Calculated properties

NbBi3O7 (space group C2221, no. 20)
functional: r2SCAN+rVV10
density: 8.54 g/cm³
energy above competing phases: 17 meV/atom
cohesive energy: 5.01 eV/atom

wolframite-type TaScO4
functional: r2SCAN+rVV10
density: 6.94 g/cm³
energy above competing phases: -75 meV/atom
cohesive energy: 7.49 eV/atom

La3Cu28SiO48 (space group P1)
functional: r2SCAN+U
density: 6.38 g/cm³
energy above competing phases: 162 meV/atom

VGdF6 (space group Fm-3m, no. 225)
functional: r2SCAN+U
density: 3.72 g/cm³
energy above competing phases: 71 meV/atom

Nb3SeS3 (space group P21/m, no. 11)
functional: r2SCAN+rVV10
density: 5.47 g/cm³
energy above competing phases: -3 meV/atom
cohesive energy: 5.86 eV/atom
states at Fermi level: 0.42 per eV per atom

ZnPdSr (space group Imma, no. 74), spin polarization neglected
functional: DFT-r2SCAN
density: 6.89 g/cm³
cohesive energy: 2.92 eV/atom
states at Fermi level: 0.516 per eV per atom

InTe (space group P63/mmc, no. 194)
functional: r2SCAN+rVV10
density: 5.58 g/cm³
energy above competing phases: -40 meV/atom
cohesive energy: 2.99 eV/atom
measured: InTe (tetragonal, I4/mcm): density 6.29 g/cm³

AlMo2Nb2C3 (space group P63/mmc, no. 194)
functional: DFT-r2SCAN
density: 7.33 g/cm³
energy above competing phases: 29 meV/atom
cohesive energy: 6.74 eV/atom
states at Fermi level: 0.48 per eV per atom

ZnTiZrN (space group Cmcm, no. 63)
functional: DFT-r2SCAN
density: 6.32 g/cm³
energy above competing phases: 169 meV/atom
cohesive energy: 5.19 eV/atom
states at Fermi level: 0.58 per eV per atom

Ta2HfC3 (space group P-3m1, no. 164)
functional: DFT-PBEsol
density: 14.09 g/cm³
energy above competing phases: 0 meV/atom
states at Fermi level: 0.26 per eV per atom

InSn2Sb (space group I-42d)
functional: r2SCAN+rVV10
density: 5.59 g/cm³
energy above competing phases: 114 meV/atom
cohesive energy: 3.08 eV/atom
states at Fermi level: 0.01 per eV per atom

BiSn3Pr2 (space group Amm2, no. 38)
functional: DFT-r2SCAN
density: 8.00 g/cm³
energy above competing phases: 43 meV/atom
states at Fermi level: 0.37 per eV per atom

fcc Ti
functional: DFT-r2SCAN
density: 4.55 g/cm³
cohesive energy: 4.60 eV/atom
states at Fermi level: 1.426 per eV per atom
measured: Ti (P63/mmc): cohesive energy 4.85 eV per atom (tabulated as surface binding energy, taken equal to cohesive energy); Ti (α, hexagonal, P63/mmc): density 4.505 g/cm³ (293 K)

Sn4La3 (space group Cmcm, no. 63)
functional: DFT-r2SCAN
density: 6.73 g/cm³
energy above competing phases: -1 meV/atom
cohesive energy: 4.39 eV/atom
states at Fermi level: 0.40 per eV per atom

GeSiTe3 (space group P-31m, no. 162)
functional: DFT-HSE06
density: 5.33 g/cm³
energy above competing phases: 49 meV/atom

Sn5O10P2 (space group P-1, no. 2)
functional: DFT-r2SCAN
density: 4.55 g/cm³
energy above competing phases: 0 meV/atom
cohesive energy: 4.88 eV/atom

IrZr3S (space group Cmcm, no. 63)
functional: DFT-r2SCAN
density: 8.37 g/cm³
energy above competing phases: 10 meV/atom
cohesive energy: 6.62 eV/atom
states at Fermi level: 0.39 per eV per atom

Sn2BF7 (space group Pnma, no. 62)
functional: r2SCAN+rVV10
density: 4.15 g/cm³
energy above competing phases: -7 meV/atom
cohesive energy: 4.68 eV/atom

Bi3In5 (space group I4/mcm, no. 140)
functional: DFT-r2SCAN
density: 8.63 g/cm³
energy above competing phases: 100 meV/atom
cohesive energy: 2.32 eV/atom
states at Fermi level: 0.49 per eV per atom

PdK2Se2 (space group Immm, no. 71)
functional: DFT-r2SCAN
density: 4.20 g/cm³
energy above competing phases: -54 meV/atom
cohesive energy: 3.23 eV/atom

Ti2HfN3 (space group Immm, no. 71)
functional: DFT-r2SCAN
density: 8.51 g/cm³
energy above competing phases: 32 meV/atom
cohesive energy: 6.92 eV/atom
states at Fermi level: 0.40 per eV per atom

Cu7Li3P4 (space group C2/m, no. 12)
functional: DFT-r2SCAN
density: 5.24 g/cm³
energy above competing phases: 25 meV/atom
cohesive energy: 3.58 eV/atom
states at Fermi level: 0.27 per eV per atom

InYSe3 (space group Cmc21, no. 36)
functional: r2SCAN+rVV10
density: 5.01 g/cm³
energy above competing phases: 25 meV/atom
cohesive energy: 4.43 eV/atom

Be3Mo2B2 (space group Cmmm, no. 65)
functional: DFT-r2SCAN
density: 5.70 g/cm³
energy above competing phases: 183 meV/atom
cohesive energy: 5.17 eV/atom
states at Fermi level: 0.38 per eV per atom